1. a-InGaZnO4, O atom (bonded to 2 Ga and 1 Zn; 3.07 Å from the defect) at an O vacancy (charge +2; the missing O was bonded to 2 In and 2 Zn; nearest metals Zn at 2.2 Å, In at 2.4 Å, In at 2.4 Å, Ga at 3.0 Å and Zn at 3.5 Å): r²SCAN (remark: such values missed their lab check; a learned potential made the glass; includes a lasting rearrangement of the glass) ¹⁷O NMR quadrupolar coupling parameter C_Q 4.51 MHz, EFG tensor asymmetry 0.45